First-principles data

DFT-PBE run on ordered Sn0.5Si2Ge0.5C2 [Cm, no. 8] finished: density of states within about 0.4 eV of the Fermi level = 0.087 states/eV per atom, energy of mixing from SnSi4Ge5 and SnSi4C5 in the Imm2 structure = 192.0 meV/atom
DFT-PBEsol run on AsBrCsLu [P-6m2, no. 187] finished: computed widest gap near the Fermi level = 1.001 eV, computed gap between filled and empty levels = 1.001 eV